Relaxed structures from a DFT study of Sn on Se's site in MgZn3Se4 (P-43m)

They can include metastable forms and reference structures, such as a clean host or a free molecule. Learned potentials proposed many of the starting structures, and made any amorphous part.

A periodic cell (Mg12Se47SnZn36, charge +2), relaxed in r2SCAN:
96
Lattice="5.7376 11.4751 5.7376 5.7376 5.7376 -11.4751 -5.7376 11.4751 -5.7376" pbc="T T T"
Zn 2.833 22.875 -14.366
Zn 2.889 11.47 -14.315
Zn 3.185 16.865 -14.01
Se 4.246 18.711 -12.952
Se 4.267 12.973 -12.939
Se 1.419 15.724 -12.916
Se 4.264 24.391 -12.936
Mg 5.747 11.54 -11.461
Zn -2.838 14.357 -11.473
Mg 5.732 17.252 -11.47
Zn 2.801 20.085 -11.451
Mg 5.74 22.91 -11.463
Zn 2.845 8.693 -11.364
Zn 2.892 14.34 -11.437
Mg -0.009 17.242 -11.433
Sn 6.522 7.44 -10.674
Se 4.239 10.131 -9.961
Se 1.467 12.959 -10.034
Se 7.231 12.971 -9.971
Se -1.467 15.761 -9.993
Se 4.295 15.763 -9.989
Se 1.462 18.685 -9.969
Se 7.199 18.747 -10.006
Se 4.253 21.459 -10.005
Se 7.209 24.378 -9.998
Zn 8.305 16.999 -8.89
Zn -0.01 8.614 -8.578
Zn 2.826 11.568 -8.556
Zn 5.736 14.336 -8.589
Zn 0.057 14.384 -8.646
Zn 2.865 17.208 -8.594
Zn 2.881 22.915 -8.567
Zn 5.747 25.772 -8.641
Zn 5.47 8.504 -8.536
Zn 5.701 20.106 -8.547
Se 7.147 9.903 -7.276
Se -1.36 12.89 -7.328
Se 1.468 10.026 -7.205
Se 4.285 12.977 -7.172
Se 1.482 15.743 -7.194
Se 4.278 18.658 -7.196
Se 1.474 21.477 -7.162
Se 7.225 21.469 -7.192
Se 4.279 24.419 -7.211
Se 4.135 7.155 -7.085
Se 7.284 15.733 -7.121
Se 10.327 18.847 -6.88
Mg 10.479 16.298 -6.727
Zn -2.815 14.238 -5.995
Mg 5.726 11.407 -5.782
Zn 2.81 8.657 -5.676
Mg 0.032 11.502 -5.737
Zn 2.883 14.369 -5.707
Mg -0.057 17.143 -5.738
Mg 5.75 17.24 -5.702
Zn 2.878 20.054 -5.739
Mg 5.732 22.937 -5.734
Zn 8.606 14.193 -5.575
Se 1.433 7.223 -4.265
Se -1.45 9.991 -4.301
Se 1.491 12.944 -4.261
Se -1.554 15.639 -4.318
Se 4.302 15.74 -4.252
Se 10.036 15.765 -4.276
Se 1.492 18.589 -4.307
Se 4.263 21.45 -4.275
Se 4.268 10.007 -4.246
Se 7.158 12.851 -4.233
Se 7.213 18.699 -4.241
Zn 0.105 2.953 -2.891
Zn 2.912 5.83 -2.908
Zn 2.873 11.472 -2.858
Zn 0.008 14.347 -2.924
Zn 8.564 17.197 -2.854
Zn 0.151 19.929 -2.855
Zn 2.876 22.931 -2.903
Zn 0.034 8.604 -2.837
Zn 5.748 8.634 -2.838
Zn 5.728 14.319 -2.85
Zn 2.892 17.176 -2.847
Se 1.508 4.391 -1.496
Se 1.458 15.719 -1.474
Se 7.197 15.712 -1.466
Se 4.254 18.682 -1.453
Se 4.29 7.237 -1.441
Se 1.477 10.027 -1.43
Se 4.274 12.92 -1.45
Se 1.455 21.501 -1.429
Zn 2.877 8.6 0.009
Mg 5.764 11.502 0.027
Zn 2.924 14.369 -0.03
Mg 5.734 17.201 -0.001
Zn 2.834 20.04 0.022
Se 7.232 12.962 1.481
Se 4.276 15.733 1.494
Se 4.341 9.998 1.563

A periodic cell (Mg6Se23SnZn18, charge +1, atomic moments summing to 0.6 μB), relaxed in r2SCAN:
48
Lattice="-5.7376 -5.7376 5.7376 -5.7376 5.7376 5.7376 -5.7376 0 -11.4751" pbc="T T T"
Se -7.266 -1.496 -9.894
Se -10.019 -1.513 -7.157
Se -7.38 1.424 -7.082
Zn -8.411 -2.87 -5.835
Mg -5.698 0.042 -5.779
Mg -11.499 -0.031 -5.71
Zn -8.687 2.869 -5.637
Se -7.118 -1.436 -4.281
Se -10.028 1.425 -4.241
Sn -9.843 -4.022 -4.009
Zn -11.856 -2.964 -2.858
Zn -8.573 -0.023 -2.881
Zn -2.886 0.012 -2.882
Zn -5.71 2.818 -2.861
Zn -11.412 2.855 -2.868
Se -9.994 -1.606 -1.608
Se -7.162 -4.231 -1.466
Se -4.244 -1.463 -1.45
Se -12.85 1.428 -1.52
Se -7.209 1.458 -1.472
Se -9.969 4.254 -1.45
Se -15.742 -1.426 -1.409
Mg -11.394 -0.069 -0.071
Zn -8.596 -2.853 0.008
Mg -5.746 -0.002 -0.005
Zn -8.58 2.836 0.037
Se -9.984 -4.265 1.449
Se -12.861 -1.524 1.424
Se -10.004 1.433 1.449
Se -7.219 -1.445 1.472
Se -4.311 1.474 1.488
Se -7.203 4.268 1.498
Zn -11.41 2.879 2.845
Zn -5.749 -2.832 2.863
Zn -8.611 0.012 2.887
Zn -2.975 0.005 2.913
Zn -5.746 2.866 2.904
Zn -14.116 -0.181 2.979
Se -7.276 -4.177 4.26
Se -10.041 -1.454 4.258
Se -7.21 1.471 4.305
Mg -6.173 5.445 5.453
Zn -8.698 -2.831 5.768
Mg -11.482 -0.012 5.756
Zn -8.622 2.851 5.777
Se -7.335 -1.408 7.215
Se -10.06 1.491 7.219
Zn -8.663 0.073 8.623

A periodic cell (Mg12Se47SnZn36, charge -2), relaxed in r2SCAN:
96
Lattice="5.7376 11.4751 5.7376 5.7376 5.7376 -11.4751 -5.7376 11.4751 -5.7376" pbc="T T T"
Zn 2.827 17.253 -14.381
Zn 0.011 14.377 -14.334
Se 1.493 15.694 -12.907
Zn 2.901 8.631 -11.464
Zn 2.868 14.309 -11.479
Mg 0.012 17.236 -11.548
Zn 2.876 20.108 -11.524
Se -1.454 15.77 -10.054
Se 4.202 10.068 -9.979
Se 1.456 12.946 -10.029
Se 4.27 15.734 -10.017
Se 1.474 18.699 -10.041
Se 4.263 21.503 -10.008
Zn 0.006 14.36 -8.662
Zn 2.893 5.766 -8.59
Zn 5.763 8.593 -8.633
Zn -2.85 11.504 -8.586
Zn 2.812 11.495 -8.606
Zn 5.729 14.328 -8.618
Zn 2.862 17.218 -8.643
Zn 5.733 20.098 -8.625
Zn 2.859 22.96 -8.614
Se -1.417 12.983 -7.277
Se 4.202 7.247 -7.157
Se 1.423 10.032 -7.193
Se 7.2 10.086 -7.151
Se 4.245 12.956 -7.207
Se 7.196 15.73 -7.219
Se 1.475 15.753 -7.238
Se 4.275 18.678 -7.232
Se 1.459 21.483 -7.218
Se 7.203 21.483 -7.221
Se 4.255 24.421 -7.213
Mg 0.018 17.231 -5.78
Zn 2.896 20.099 -5.761
Mg 5.736 22.954 -5.758
Zn -2.857 8.64 -5.729
Zn 2.815 8.622 -5.733
Mg -0.072 11.498 -5.727
Mg 5.699 11.493 -5.722
Zn -2.895 14.332 -5.718
Zn 2.839 14.345 -5.744
Zn 8.572 14.309 -5.724
Mg 5.743 17.212 -5.748
Sn -4.361 12.884 -4.364
Se 1.447 7.21 -4.284
Se 4.24 10.015 -4.264
Se 1.437 12.961 -4.267
Se 4.26 15.745 -4.281
Se 9.935 15.688 -4.258
Se -1.409 15.822 -4.281
Se 1.501 18.676 -4.328
Se 7.209 18.683 -4.282
Se 4.277 21.489 -4.285
Se -1.433 9.959 -4.246
Se 7.153 12.941 -4.241
Zn 2.869 5.759 -2.93
Zn -0.005 8.572 -2.872
Zn 5.734 8.607 -2.901
Zn 2.834 11.48 -2.878
Zn -0.046 14.37 -2.865
Zn -2.86 17.189 -2.867
Zn 2.865 17.223 -2.881
Zn 0.018 20.045 -2.912
Zn 5.745 20.083 -2.881
Zn 0.014 2.893 -2.842
Zn 5.716 14.359 -2.846
Se 1.497 4.331 -1.54
Se -1.456 7.173 -1.458
Se 4.27 7.219 -1.496
Se 1.46 9.996 -1.47
Se 4.245 12.94 -1.465
Se 1.47 15.765 -1.478
Se 7.194 15.751 -1.465
Se -1.472 18.697 -1.478
Se 4.266 18.685 -1.486
Se 1.482 21.425 -1.547
Se -1.421 12.961 -1.424
Mg 0.009 5.677 0.007
Zn 2.858 8.591 -0.01
Mg -0.001 11.471 -0.003
Mg 5.731 11.475 0.002
Zn 8.6 14.345 0.001
Zn 2.853 14.361 -0.007
Mg -0.005 17.231 -0.009
Mg 5.721 17.218 -0.007
Se 1.448 12.955 1.445
Se 1.465 7.189 1.463
Se 4.26 9.992 1.454
Se 7.197 12.946 1.467
Se 4.259 15.746 1.46
Se 1.463 18.696 1.46
Zn 2.841 11.485 2.836
Zn 2.863 17.223 2.857
Se 4.211 12.951 4.206
Mg 5.625 11.352 5.62

A periodic cell (Mg12Se47SnZn36, atomic moments summing to 1.1 μB), relaxed in r2SCAN with forces of up to 0.11 eV/Å left:
96
Lattice="5.7376 11.4751 5.7376 5.7376 5.7376 -11.4751 -5.7376 11.4751 -5.7376" pbc="T T T"
Sn 1.507 18.702 -15.689
Se 1.502 15.69 -12.953
Zn 2.88 14.311 -11.492
Mg 0.024 17.202 -11.54
Zn 2.862 20.059 -11.505
Se 4.149 10.094 -10.054
Se 1.439 12.942 -10.038
Se -1.448 15.735 -10.05
Se 4.265 15.715 -10.016
Se 1.463 18.659 -10.033
Se 4.252 21.463 -10.029
Zn 5.576 8.704 -8.687
Zn 0.012 14.351 -8.653
Zn 2.8 11.514 -8.6
Zn 8.58 11.456 -8.595
Zn 5.729 14.321 -8.616
Zn 2.861 17.195 -8.629
Zn 0.008 20.062 -8.626
Zn 5.722 20.067 -8.63
Zn 2.861 22.936 -8.626
Zn 5.766 25.794 -8.619
Se 4.242 7.206 -7.22
Se 1.465 9.992 -7.219
Se 7.173 9.994 -7.218
Se -1.433 12.917 -7.25
Se 4.256 12.927 -7.215
Se 1.463 15.725 -7.223
Se 7.208 15.72 -7.223
Se 4.264 18.661 -7.229
Se 1.469 21.464 -7.221
Se 7.188 21.472 -7.242
Se 4.266 24.402 -7.232
Zn -2.745 14.463 -5.895
Zn 2.863 14.329 -5.75
Mg 5.731 17.187 -5.762
Zn 2.878 20.067 -5.76
Zn 8.571 20.08 -5.759
Mg 5.727 22.936 -5.764
Zn 2.879 25.803 -5.761
Zn 2.859 8.596 -5.745
Mg 0.005 11.448 -5.736
Mg 5.719 11.459 -5.74
Zn 8.59 14.31 -5.742
Mg 0.015 17.201 -5.748
Se 1.495 7.158 -4.298
Se -1.363 9.879 -4.296
Se 4.26 9.983 -4.276
Se 1.47 12.922 -4.279
Se 7.185 12.925 -4.275
Se -1.448 15.743 -4.258
Se 4.266 15.722 -4.286
Se 9.985 15.699 -4.264
Se 1.483 18.665 -4.289
Se 7.2 18.658 -4.296
Se 4.274 21.463 -4.285
Zn 2.908 5.727 -2.918
Zn 0.053 8.515 -2.861
Zn -2.74 11.343 -2.923
Zn 2.861 11.448 -2.872
Zn 0.011 14.302 -2.858
Zn 5.724 14.327 -2.875
Zn 2.872 17.19 -2.888
Zn 8.596 17.204 -2.879
Zn 0.008 20.045 -2.885
Zn 5.747 20.065 -2.887
Zn 2.876 22.931 -2.895
Se 1.472 4.29 -1.53
Se -1.457 7.168 -1.477
Se 4.28 7.183 -1.483
Se 1.476 9.967 -1.473
Se -1.439 12.91 -1.455
Se 4.263 12.92 -1.476
Se 1.474 15.731 -1.482
Se 7.207 15.721 -1.488
Se -1.47 18.662 -1.479
Se 4.282 18.652 -1.499
Se 1.499 21.436 -1.497
Mg 0.008 5.715 -0.004
Zn 2.879 8.575 -0.008
Mg 0.013 11.439 0.001
Mg 5.737 11.452 -0.01
Zn 2.867 14.326 -0.014
Mg -0.002 17.19 -0.011
Mg 5.744 17.186 -0.018
Zn 2.896 20.036 -0.009
Se 1.479 18.656 1.449
Se 1.468 7.185 1.462
Se 4.273 9.98 1.463
Se 1.461 12.933 1.45
Se 7.215 12.927 1.45
Se 4.274 15.724 1.451
Zn 2.849 11.46 2.836
Zn 5.743 14.321 2.845
Zn 2.879 17.191 2.852
Se 4.234 12.949 4.229
Mg 5.607 11.337 5.595

A periodic cell (Mg12Se47SnZn36, charge +4), relaxed in r2SCAN:
96
Lattice="5.7376 11.4751 5.7376 5.7376 5.7376 -11.4751 -5.7376 11.4751 -5.7376" pbc="T T T"
Sn 0.36 17.564 -15.028
Se 1.375 15.794 -13.054
Se 4.263 18.705 -12.946
Mg 5.712 22.908 -11.479
Mg -0.008 17.209 -11.369
Zn 2.822 20.033 -11.408
Zn 3.045 14.192 -11.286
Se 4.183 10.076 -10.077
Se 1.422 12.968 -10.012
Se 7.203 12.998 -9.997
Se -1.494 15.732 -9.999
Se 4.273 15.792 -9.983
Se 1.451 18.665 -9.964
Se 4.23 21.467 -10.019
Se 7.201 24.345 -10.003
Zn 2.844 11.568 -8.593
Zn -0.006 14.372 -8.6
Zn 5.75 14.387 -8.594
Zn -0.009 20.062 -8.568
Zn 5.693 20.091 -8.603
Zn 2.861 22.883 -8.567
Zn 8.598 22.889 -8.573
Zn 5.699 25.585 -8.615
Zn 2.838 17.206 -8.548
Zn 5.358 9.12 -8.282
Se 4.323 7.132 -7.313
Se 1.479 10.012 -7.238
Se 7.237 10.041 -7.18
Se -1.468 12.903 -7.228
Se 4.296 12.971 -7.202
Se 1.447 15.729 -7.184
Se 7.269 15.816 -7.207
Se 4.265 18.674 -7.212
Se 1.445 21.461 -7.189
Se 7.174 21.463 -7.194
Se 4.23 24.375 -7.166
Se 10.036 18.677 -7.132
Mg 10.442 16.214 -6.719
Zn -2.542 14.678 -6.081
Zn 8.336 14.071 -5.902
Zn 8.521 20.029 -5.752
Zn 2.882 20.08 -5.763
Mg 0.029 11.486 -5.733
Mg 5.724 11.507 -5.688
Zn 2.861 14.337 -5.737
Mg 0.006 17.212 -5.718
Mg 5.698 17.209 -5.724
Mg 5.714 22.903 -5.704
Zn 2.736 8.76 -5.602
Se 1.501 7.172 -4.287
Se -1.409 9.895 -4.336
Se 1.491 12.923 -4.27
Se 4.256 15.729 -4.275
Se 1.521 18.645 -4.299
Se 7.134 18.701 -4.256
Se 4.289 10 -4.248
Se 7.186 12.934 -4.181
Se -1.479 15.732 -4.228
Se 9.976 15.724 -4.203
Se 4.215 21.479 -4.234
Zn 0.173 20.068 -2.957
Zn 2.925 5.784 -2.853
Zn 0.073 14.325 -2.892
Zn 2.873 17.182 -2.869
Zn 8.368 17.187 -2.872
Zn 2.794 22.949 -2.878
Zn 0.094 8.565 -2.845
Zn 2.877 11.481 -2.844
Zn 5.662 14.364 -2.836
Zn 5.663 20.092 -2.838
Zn -2.373 11.071 -2.548
Se 1.444 4.309 -1.499
Se -1.479 7.222 -1.489
Se 1.487 10.011 -1.451
Se 1.456 15.746 -1.479
Se -1.428 18.721 -1.49
Se 4.247 18.657 -1.459
Se 4.275 7.218 -1.418
Se 4.257 12.936 -1.446
Se 7.166 15.711 -1.427
Se 1.431 21.515 -1.382
Mg 0.024 5.791 0.003
Zn 2.894 8.637 0.031
Mg 0.028 11.487 0.005
Mg 5.731 11.471 0.004
Zn 8.589 14.328 0.018
Zn 2.88 14.378 -0.019
Mg 5.697 17.2 0.027
Zn 2.803 19.992 -0.022
Se 1.426 13.019 1.427
Se 7.188 12.94 1.467
Se 4.267 15.72 1.506
Se 4.289 10.038 1.553
Zn 2.849 5.795 2.821
Zn 2.846 11.669 2.774
Zn 5.747 14.31 2.861

A periodic cell (Mg12Se47SnZn36, charge -1, atomic moments summing to 0.5 μB), relaxed in r2SCAN:
96
Lattice="5.7376 11.4751 5.7376 5.7376 5.7376 -11.4751 -5.7376 11.4751 -5.7376" pbc="T T T"
Zn 2.83 17.085 -14.371
Se 4.243 24.409 -12.968
Se 4.263 12.902 -12.948
Se 1.455 15.65 -12.9
Se 4.267 18.66 -12.94
Mg 5.726 11.417 -11.483
Zn 2.87 14.294 -11.472
Mg -0.011 17.22 -11.546
Zn 2.841 20.083 -11.534
Se -1.477 15.756 -10.063
Se 4.156 10.067 -10.014
Se 1.445 12.937 -10.036
Se 7.183 12.927 -10.027
Se 4.259 15.729 -10.02
Se 1.447 18.68 -10.043
Se 4.238 21.477 -10.033
Zn 0.005 14.365 -8.681
Zn 5.582 8.578 -8.644
Zn 8.582 11.434 -8.627
Zn 2.799 11.497 -8.604
Zn 5.719 14.325 -8.62
Zn 2.853 17.214 -8.644
Zn 8.584 17.218 -8.626
Zn 5.713 20.084 -8.635
Zn 2.851 22.944 -8.63
Zn 8.581 22.95 -8.628
Zn 5.723 25.806 -8.611
Se -1.419 12.95 -7.321
Se 4.151 7.212 -7.155
Se 1.409 10.019 -7.211
Se 7.154 10.025 -7.209
Se 4.235 12.947 -7.213
Se 7.191 15.734 -7.225
Se 1.458 15.751 -7.242
Se 4.257 18.675 -7.235
Se 9.972 18.697 -7.239
Se 1.447 21.478 -7.23
Se 7.172 21.478 -7.239
Se 4.234 24.405 -7.223
Zn -2.906 14.317 -5.888
Zn 2.83 14.344 -5.753
Mg 11.387 17.14 -5.822
Mg -0.01 17.215 -5.761
Mg 5.716 17.201 -5.761
Zn 2.854 20.076 -5.771
Zn 8.58 20.095 -5.751
Mg 5.717 22.946 -5.761
Zn 2.792 8.627 -5.729
Mg -0.075 11.481 -5.743
Mg 5.712 11.477 -5.746
Zn 8.586 14.329 -5.747
Se 1.436 7.2 -4.29
Se -1.432 9.915 -4.276
Se 4.231 10.014 -4.278
Se 1.43 12.942 -4.288
Se 7.175 12.945 -4.277
Se 4.243 15.74 -4.288
Se 9.965 15.723 -4.263
Se -1.472 15.765 -4.317
Se 1.459 18.683 -4.298
Se 7.181 18.672 -4.299
Se 4.249 21.466 -4.307
Sn -4.227 13.003 -4.225
Zn 2.866 5.759 -2.936
Zn 0 8.559 -2.867
Zn 5.72 8.607 -2.905
Zn 2.829 11.477 -2.882
Zn -0.064 14.343 -2.892
Zn 5.703 14.338 -2.881
Zn 2.843 17.207 -2.885
Zn 8.578 17.217 -2.869
Zn -0.011 20.066 -2.885
Zn 5.721 20.078 -2.894
Zn 2.867 22.954 -2.894
Se 1.459 4.329 -1.578
Se 4.26 7.209 -1.501
Se 1.454 9.992 -1.477
Se 4.239 12.937 -1.478
Se 1.44 15.739 -1.498
Se 7.166 15.729 -1.486
Se 4.25 18.667 -1.501
Se 1.472 21.462 -1.508
Zn 2.854 8.587 -0.016
Mg -0.017 11.473 -0.015
Mg 5.713 11.463 -0.019
Zn 2.838 14.347 -0.023
Zn 8.578 14.341 -0.014
Mg -0.027 17.201 -0.026
Mg 5.712 17.209 -0.018
Zn 2.863 20.071 -0.012
Se 7.175 12.934 1.446
Se 4.234 15.74 1.437
Se 1.44 18.671 1.441
Se 4.249 9.996 1.456
Se 1.449 12.941 1.451
Zn 5.723 14.357 2.845

A periodic cell (Mg12Se47SnZn36, charge +1, atomic moments summing to 0.6 μB), relaxed in r2SCAN:
96
Lattice="5.7376 11.4751 5.7376 5.7376 5.7376 -11.4751 -5.7376 11.4751 -5.7376" pbc="T T T"
Sn 1.659 19.091 -15.323
Zn -0.018 14.34 -14.313
Se 4.238 12.928 -12.924
Se 1.471 15.763 -12.942
Se 4.263 24.421 -12.933
Mg 5.726 11.471 -11.458
Zn 2.86 14.344 -11.466
Mg -0.011 17.224 -11.482
Zn 2.917 20.038 -11.511
Se 4.039 10.132 -10.077
Se 1.402 13 -10.02
Se 4.29 15.725 -10.012
Se -1.501 15.763 -10.021
Se 1.485 18.678 -10.04
Se 7.222 18.699 -9.971
Se 4.234 21.49 -10.042
Se 7.171 24.437 -9.99
Zn 5.037 8.327 -8.902
Zn -2.917 11.518 -8.562
Zn 2.742 11.56 -8.569
Zn 5.746 14.321 -8.612
Zn 0 14.417 -8.614
Zn 2.896 17.213 -8.637
Zn 8.589 17.207 -8.592
Zn 0.021 20.081 -8.635
Zn 5.688 20.087 -8.63
Zn 2.84 22.96 -8.635
Zn 8.567 22.957 -8.598
Se 7.273 9.699 -7.532
Se 1.415 10.024 -7.191
Se 4.292 12.905 -7.221
Se -1.437 12.963 -7.214
Se 7.192 15.738 -7.199
Se 1.516 15.752 -7.219
Se 4.243 18.703 -7.207
Se 9.94 18.75 -7.191
Se 1.462 21.493 -7.219
Se 7.097 21.529 -7.235
Se 4.216 24.433 -7.216
Se 4.048 7.126 -7.104
Mg 5.783 11.289 -5.933
Zn -2.64 14.521 -5.815
Mg 5.709 17.217 -5.756
Mg 0.136 17.31 -5.768
Zn 8.449 20.123 -5.781
Zn -2.919 8.639 -5.696
Zn 2.749 8.633 -5.668
Mg -0.008 11.498 -5.707
Zn 2.908 14.339 -5.745
Zn 8.566 14.314 -5.737
Mg 11.231 17.237 -5.682
Zn 2.873 20.136 -5.728
Mg 5.669 22.985 -5.721
Se 7.146 12.842 -4.373
Se -1.438 9.987 -4.251
Se 4.298 9.983 -4.327
Se 1.513 12.935 -4.284
Se -1.282 15.833 -4.27
Se 4.263 15.751 -4.271
Se 7.142 18.695 -4.262
Se 1.416 7.17 -4.24
Se 9.912 15.716 -4.197
Se 1.501 18.767 -4.208
Se 4.228 21.532 -4.223
Zn -0.01 2.888 -2.855
Zn 2.874 5.762 -2.86
Zn 2.903 11.445 -2.9
Zn 0.109 14.348 -2.861
Zn 5.701 14.264 -2.935
Zn -2.802 17.206 -2.916
Zn 2.89 17.242 -2.853
Zn 5.684 20.103 -2.851
Zn -0.009 8.566 -2.83
Zn 8.438 17.16 -2.828
Zn -0.008 20.138 -2.812
Zn -2.646 11.41 -2.714
Se 4.306 7.211 -1.48
Se 1.516 9.961 -1.49
Se 4.258 12.914 -1.477
Se 7.093 15.67 -1.465
Se 1.477 4.28 -1.444
Se -1.284 12.937 -1.382
Se 1.511 15.769 -1.446
Se 4.235 18.728 -1.426
Se 1.409 21.605 -1.336
Zn 2.903 8.588 0.007
Mg 5.73 11.466 0.004
Zn 2.881 14.329 0.003
Zn 8.562 14.346 0.005
Mg 0.001 17.215 0.001
Mg 5.68 17.199 0.006
Mg 0.121 11.406 0.057
Se 1.49 7.184 1.468
Se 4.268 10.014 1.494
Se 7.171 12.95 1.49
Se 4.241 15.745 1.501

A periodic cell (Mg12Se47SnZn36, charge +3, atomic moments summing to 0.5 μB), relaxed in r2SCAN:
96
Lattice="5.7376 11.4751 5.7376 5.7376 5.7376 -11.4751 -5.7376 11.4751 -5.7376" pbc="T T T"
Sn 0.363 18.074 -16.362
Zn 0.062 14.322 -14.367
Se 1.453 15.743 -12.915
Mg 0.005 11.489 -11.496
Zn -2.833 14.366 -11.484
Zn 2.829 20.071 -11.484
Mg 5.741 11.519 -11.448
Zn 2.905 14.324 -11.43
Mg -0.003 17.233 -11.429
Se 4.253 21.476 -10.05
Se 4.199 10.081 -10.042
Se 1.472 12.943 -10.02
Se -1.469 15.749 -9.983
Se 4.306 15.759 -10.004
Se 1.482 18.682 -9.993
Zn 0.001 8.624 -8.585
Zn 5.482 8.607 -8.621
Zn 2.849 11.528 -8.567
Zn 8.57 11.471 -8.617
Zn 0.032 14.344 -8.639
Zn 5.738 14.334 -8.616
Zn 2.878 17.202 -8.61
Zn 0.014 20.077 -8.597
Zn 5.704 20.114 -8.61
Zn 2.908 22.915 -8.581
Se 7.176 9.895 -7.332
Se 1.48 10.017 -7.198
Se -1.447 12.889 -7.239
Se 4.313 12.948 -7.197
Se 1.487 15.716 -7.222
Se 7.289 15.762 -7.18
Se 4.302 18.668 -7.234
Se 1.49 21.473 -7.198
Se 7.206 21.483 -7.228
Se 4.292 24.452 -7.243
Se 4.208 7.176 -7.146
Se 10.129 18.646 -7.046
Zn -2.526 14.64 -6.067
Mg 5.76 11.394 -5.8
Mg 0.028 17.185 -5.763
Zn 2.947 20.105 -5.778
Mg 0.02 5.716 -5.73
Zn 2.846 8.637 -5.691
Mg 0.046 11.489 -5.723
Zn 8.505 14.201 -5.679
Zn 2.895 14.337 -5.745
Mg 5.744 17.231 -5.727
Zn 8.533 20.123 -5.713
Se 1.605 18.579 -4.366
Se 1.474 7.194 -4.257
Se -1.428 9.961 -4.316
Se 4.301 9.997 -4.267
Se 1.52 12.93 -4.27
Se 4.315 15.716 -4.287
Se 10.134 15.896 -4.312
Se 7.195 18.698 -4.264
Se 4.288 21.493 -4.267
Se 7.188 12.87 -4.245
Se -1.446 15.731 -4.239
Zn 0.248 19.928 -2.995
Zn 2.889 5.775 -2.867
Zn 2.903 11.449 -2.87
Zn 0.091 14.318 -2.884
Zn 5.729 14.327 -2.86
Zn 2.959 17.168 -2.852
Zn 2.838 22.92 -2.907
Zn -2.831 5.736 -2.846
Zn 0.047 8.582 -2.846
Zn 8.542 17.246 -2.847
Zn -2.511 11.119 -2.561
Se 1.446 4.286 -1.456
Se -1.452 7.223 -1.46
Se 1.495 10.01 -1.454
Se 4.287 12.924 -1.465
Se -1.449 12.96 -1.488
Se 7.216 15.724 -1.489
Se 1.494 15.751 -1.472
Se -1.426 18.732 -1.476
Se 4.289 18.677 -1.454
Se 1.429 21.466 -1.469
Se 4.287 7.212 -1.441
Zn 2.882 8.604 0.001
Mg 0.032 11.489 0.004
Mg 5.771 11.479 -0.005
Zn 2.94 14.381 -0.033
Mg 0.025 17.202 0.006
Zn 2.851 20.042 -0.015
Se 1.473 13.024 1.435
Se 1.497 7.231 1.482
Se 7.237 12.944 1.452
Se 4.304 15.723 1.51
Se 1.496 18.663 1.467
Se 4.335 10.004 1.554
Zn 2.746 11.512 2.721
Zn 5.793 14.307 2.847
Mg 4.599 10.224 4.476

A periodic cell (Mg6Se23SnZn18, charge +2), relaxed in r2SCAN:
48
Lattice="-5.7376 -5.7376 5.7376 -5.7376 5.7376 5.7376 -5.7376 0 -11.4751" pbc="T T T"
Se -7.271 -1.481 -9.93
Se -10.03 -1.561 -7.132
Se -7.483 1.351 -7.037
Mg -5.601 0.158 -5.849
Zn -8.346 -2.728 -5.734
Zn -8.78 2.884 -5.673
Se -6.965 -1.282 -4.316
Se -10.063 1.447 -4.235
Sn -9.616 -3.644 -3.63
Zn -8.457 0.104 -2.96
Zn -2.87 -0.005 -2.886
Zn -11.522 2.814 -2.88
Zn -11.978 -3.056 -2.747
Se -7.347 -4.214 -1.717
Se -9.891 -1.526 -1.695
Se -4.249 -1.492 -1.496
Se -12.962 1.447 -1.484
Se -7.145 1.515 -1.491
Se -10.026 4.181 -1.451
Mg -11.421 -0.032 -0.147
Zn -8.573 -2.778 0.016
Mg -5.704 0.005 -0.041
Zn -8.558 2.814 0.04
Se -12.858 -1.552 1.334
Se -9.912 -4.212 1.428
Se -9.981 1.383 1.399
Se -7.207 4.289 1.449
Se -7.159 -1.442 1.453
Se -4.297 1.478 1.475
Zn -11.354 2.903 2.723
Zn -11.385 -2.89 2.846
Zn -5.736 -2.877 2.864
Zn -3.029 -0.06 2.886
Zn -8.576 -0.005 2.869
Zn -5.758 2.866 2.864
Zn -13.977 -0.568 3.143
Se -7.272 -4.197 4.259
Se -10.03 -1.42 4.25
Se -7.201 1.467 4.277
Mg -6.065 5.549 5.55
Mg -11.525 0.031 5.691
Mg -5.754 -0.031 5.742
Zn -8.612 2.855 5.731
Zn -8.688 -2.832 5.752
Se -7.265 -1.474 7.231
Se -10.056 1.477 7.165
Zn -8.679 0.034 8.585
Se -10.046 -1.419 10.028

A periodic cell (Mg6Se23SnZn18, charge +2), relaxed in r2SCAN with forces of up to 0.13 eV/Å left:
48
Lattice="-5.7376 -5.7376 5.7376 -5.7376 5.7376 5.7376 -5.7376 0 -11.4751" pbc="T T T"
Se -7.242 -1.482 -9.963
Se -9.992 -1.556 -7.163
Se -7.364 1.407 -7.117
Zn -8.374 -2.922 -5.9
Mg -5.736 0.071 -5.749
Zn -8.714 2.845 -5.712
Se -12.928 -1.528 -4.251
Se -7.177 -1.406 -4.264
Se -10.025 1.423 -4.287
Sn -9.501 -3.85 -3.748
Zn -11.452 2.826 -2.957
Zn -2.881 -0.016 -2.879
Zn -8.577 0.072 -2.856
Zn -5.665 2.818 -2.844
Zn -11.676 -2.922 -2.661
Se -7.419 -4.197 -1.681
Se -12.87 1.395 -1.614
Se -4.257 -1.479 -1.453
Se -9.994 -1.418 -1.472
Se -7.19 1.497 -1.456
Se -10.087 4.171 -1.395
Mg -5.74 -0.004 -0.012
Mg -11.47 0.061 -0.004
Zn -8.668 -2.795 0.066
Zn -8.581 2.809 0.08
Se -12.87 -1.565 1.385
Se -9.988 -4.279 1.46
Se -7.184 -1.471 1.466
Se -9.993 1.436 1.503
Se -4.289 1.45 1.469
Se -7.198 4.29 1.458
Zn -11.398 2.934 2.795
Zn -5.716 -2.878 2.851
Zn -8.574 -0.022 2.895
Zn -2.957 -0.035 2.877
Zn -5.729 2.852 2.851
Zn -13.979 -0.621 3.229
Se -7.271 -4.197 4.229
Se -10.024 -1.446 4.28
Se -7.18 1.462 4.273
Mg -6.109 5.449 5.402
Mg -5.747 -0.055 5.729
Mg -11.534 0.033 5.681
Zn -8.601 2.825 5.734
Zn -8.655 -2.862 5.774
Se -10.048 1.459 7.157
Zn -8.633 -0.016 8.509
Se -9.986 -1.45 9.986
